Within r²SCAN, monoclinic Mg2AsO4F (space group Cc) is found to have a formation energy of -2.55 eV per atom.
orthorhombic U2La2S9 (space group Pmma) was studied in r²SCAN, where its formation energy equals -1.81 eV per atom.
Within r2SCAN+rVV10, monoclinic PtCd2Br8 (space group C2/m) is found to have a formation energy of -0.65 eV per atom.
Within r²SCAN, orthorhombic Ag4RaS3 (space group Cmcm) is found to have a formation energy of -0.67 eV per atom.
Within r²SCAN, Ag2Ga6Al (space group R3) is found to have a formation energy of 0.10 eV per atom.
ZrNb2Ga (space group Cmcm) was studied in r²SCAN, where its formation energy equals -0.36 eV per atom.
Within r²SCAN, orthorhombic GaNi14Mn (space group Amm2) is found to have a formation energy of -0.07 eV per atom.
Within r²SCAN, tetragonal Au5Y4Ca (space group P4/mmm) is found to have a formation energy of -0.90 eV per atom.
rhombohedral KRb3Cs4H8 (space group R-3m) was studied in r2SCAN+rVV10, where its formation energy equals -0.28 eV per atom.
triclinic Sn2PuCsBr8 (space group P-1) was studied in r2SCAN+rVV10, where its formation energy equals -1.35 eV per atom.
orthorhombic RhAgSr2O5 (space group Cmcm) was studied in r²SCAN, where its formation energy equals -1.71 eV per atom.
Within r²SCAN, Ga (space group Cmcm) is found to have a formation energy of 0.08 eV per atom.